DFT-PBEsol predicts that neutral antisite Mo on the Al sublattice (Mo_Al) in Mo6GaAl [Pm-3, #200] (cell size N_atoms = 32) has a mean outward shift of the defect site's first shell of neighbours of 0.011 Å and a largest shift of a host atom of 0.019 Å.
PET-OMAD-S (machine-learned potential) predicts that Hf3CN2 [P6322, #182] has a lowest optical phonon at the zone centre (negative if imaginary) of 120.2 cm⁻¹.
RPBE predicts that the (100) facet of TaAs2 [C2/m, #12] (8.1 Å thick) (remark: doubtful: it includes the strain energy of another functional's geometry) has a surface energy of 1.27 J/m2.
DFT (r2SCAN) predicts that the (110) facet of cubic LaH3 (7.8 Å thick) has an ionization energy of 3.13 eV.
revPBE+D3(BJ) gives a neutral N-on-C antisite (site 2 of 2) in Hf4C3N [R-3m] (32-atom cell) a density of states within about 0.4 eV of the Fermi level of 0.180 states/eV per atom.
SevenNet-l3i5 (machine-learned potential) predicts that a substitutional Ga impurity at the Si site (Ga_Si) (site 2 of 3) in Ge3Si3N8 [Pm, #6] (site fraction 1/6) has a substitution energy of 3.14 eV.
rev-vdW-DF2 gives a two-dimensional structure of Ge2SeTe [P21/m, #11] (number of layers: 1) an energy of formation of -0.09 eV/atom.
mBJ predicts that a substitutional C impurity at the N site (C_N) (site 4 of 4) in GeSi2N4 [R3m, #160] (site fraction 1/16) has a calculated widest gap near the Fermi level of 2.201 eV and a calculated gap between filled and empty levels of 0.000 eV.